Computed values

Crystal, System, Method, Remark, Result
F⁻ attack on a Si(NH₂)₃-NHSi(CH₃)₃ cluster representing SiCN with Si–N bond rupture in aqueous medium, "3 added explicit waters, c(etchant) = 1 mol/L, along the associative path", ωB97M-V/C-PCM//B3LYP-D4, this method missed its lab check; ωB97M-V's Si-N barriers are far below those from measured etch rates, "effective activation Gibbs energy at 25 °C (maximum rise above the lowest preceding minimum, reactants included) 96.6 kJ mol⁻¹; common logarithm of the transition-state theory (TST) rate per bond per second in 1 molar etchant at 25 °C -4.1"
"Si–O scission (cluster: Si(OSiH₃)₂(CH₃)-OSiH₃, model for: low-k OSG, etchant: aq. H₂F₃⁻)", "3 added explicit waters, c(etchant) = 1 mol/L, along the associative path", r2SCAN-D4/SMD//B3LYP-D4, this method missed its lab check, "effective activation Gibbs energy at 25 °C (maximum rise above the lowest preceding minimum, reactants included) 59.1 kJ mol⁻¹; common logarithm of the transition-state theory (TST) rate per bond per second in 1 molar etchant at 25 °C 2.4"
the aqueous cleavage of the Si-N bond of Si(NH2)(OH)2-NHSiH3 (a cluster model of silicon nitride) by H3PO4, "3 further explicit waters, etchant at 1 mol/L, associative path", ωB97M-V/SMD//B3LYP-D4, "this method missed its lab check; probably overstates the barrier, as another protonated group would leave first; ωB97M-V's Si-N barriers are far below those from measured etch rates", "effective activation Gibbs energy at 25 °C (maximum rise above the lowest preceding minimum, reactants included) 34.2 kJ mol⁻¹; common logarithm of the transition-state theory (TST) rate per bond per second in 1 molar etchant at 25 °C 6.8"
Ge–H bond oxidation in Ge(OH)₃-H by aqueous HO₂⁻, "microsolvated by 3 additional H2O, c(etchant) = 1 mol/L, oxidation in multiple steps", ωB97M-V/SMD//B3LYP-D4, "this method missed its lab check; probably too high, as this functional overestimates saddles with a long O-O bond; ωB97M-V's barriers for Ge and SiGe are far above those from measured etch rates", "effective activation Gibbs energy at 25 °C (maximum rise above the lowest preceding minimum, reactants included) 94.6 kJ mol⁻¹; common logarithm of the transition-state theory (TST) rate per bond per second in 1 molar etchant at 25 °C -3.8; Eyring log(k_2/M⁻¹ s⁻¹) per bond at 25 °C and infinite dilution -3.6"
splitting of SiH₂(GeH₃)-GeH₃ (model cluster for SiGe) at its Si–Ge bond by the HF₂⁻ anion together with the NH₄⁺ cation in aqueous medium, "explicit solvation by 3 extra waters, 1 molar etchant in preassociated form, associative channel, distinct from the lowest channel identified", ωB97M-V/C-PCM//B3LYP-D4, this method missed its lab check; ωB97M-V's barriers for Ge and SiGe are far above those from measured etch rates, "effective activation Gibbs energy at 25 °C (maximum rise above the lowest preceding minimum, reactants included) 107.2 kJ mol⁻¹"
HF₂⁻-mediated Si–O bond scission in aqueous Si(OH)₃-OGa(OH)₂(H₂O) (a molecular model of gallium silicate), "3 extra explicit H2O, [etchant] = 1 M, associative alternative to the lowest pathway found", ωB97M-V/C-PCM//B3LYP-D4, "this method missed its lab check; the metal has fewer neighbors than in many solids, so may react far more easily than its film; the metal may hold too few waters; forms with a further bridge, which can be much lower, were left out", "effective activation Gibbs energy at 25 °C (maximum rise above the lowest preceding minimum, reactants included) 44.8 kJ mol⁻¹"
Si-O hydrolysis of Si(NH₂)₃-OSiH₃ (SiON cluster model) by H2O(l), "3 further explicit waters, in pure water, a second alternative to the lowest path found, associative path", r2SCAN-D4/SMD//B3LYP-D4, this method missed its lab check, "effective activation Gibbs energy at 25 °C (maximum rise above the lowest preceding minimum, reactants included) 83.5 kJ mol⁻¹"
aqueous cleavage of the Si-O bond of Si(OH)2-O in the ring Si(OH)2O(Si(OH)2O)3 (a cluster model of SiO2) by F⁻, "3 added explicit waters, c(etchant) = 1 mol/L, along the associative path", ωB97M-V/C-PCM//B3LYP-D4, this method missed its lab check, "effective activation Gibbs energy at 25 °C (maximum rise above the lowest preceding minimum, reactants included) 51.4 kJ mol⁻¹; common logarithm of the transition-state theory (TST) rate per bond per second in 1 molar etchant at 25 °C 3.8"
"aqueous Ge(OGeH₃)(OH)₂-OGeH₃ + HF reaction (Ge–O cleavage, GeO₂ cluster model)", "3 added explicit waters, c(etchant) = 1 mol/L, along the associative path", PBE0-D3(BJ)/SMD//B3LYP-D4, this method missed its lab check, "effective activation Gibbs energy at 25 °C (maximum rise above the lowest preceding minimum, reactants included) 43.1 kJ mol⁻¹; common logarithm of the transition-state theory (TST) rate per bond per second in 1 molar etchant at 25 °C 5.2"
reaction of In(OH)₂(H₂O)–OIn(OH)₂(H₂O) (model compound for In₂O₃) with HF and the H₃O⁺ ion that cleaves the In–O linkage in water, "3 additional explicit water molecules, 1 M preassociated etchant, incoming ligand binds to the metal first", ωB97M-V/C-PCM//B3LYP-D4, "this method missed its lab check; the metal has fewer neighbors than in many solids, so may react far more easily than its film; the metal may hold too few waters; ωB97M-V's barriers on metals are below measured ones; forms with a further bridge, which can be much lower, were left out", "effective activation Gibbs energy at 25 °C (maximum rise above the lowest preceding minimum, reactants included) 70.1 kJ mol⁻¹; lg(k/s⁻¹) per bond from Eyring theory at 25 °C and c(preassociated etchant) = 1 mol/L 0.5"
aqueous cleavage of the Si-O bond of Si(CH3)2(CH2OC(O)(C(CH3)(=CH2)))-OCH3 by acid hydrolysis with H3O⁺, "3 added explicit waters, c(etchant) = 1 mol/L, along the associative path", ωB97M-V/C-PCM//B3LYP-D4, this method missed its lab check, "effective activation Gibbs energy at 25 °C (maximum rise above the lowest preceding minimum, reactants included) 63.6 kJ mol⁻¹; common logarithm of the transition-state theory (TST) rate per bond per second in 1 molar etchant at 25 °C 1.7"
rupture of the Si–Si bond in SiH(SiH₃)(OH)-SiH₃ (a cluster representing silicon) by hydrolysis in aqueous medium with H₃PO₄ as promoter, "3 added explicit waters, c(etchant) = 1 mol/L, direct no-adduct path instead of the lowest path located", LC-ωPBE-D3(BJ)/SMD//B3LYP-D4, this method missed its lab check, "effective activation Gibbs energy at 25 °C (maximum rise above the lowest preceding minimum, reactants included) 121.0 kJ mol⁻¹"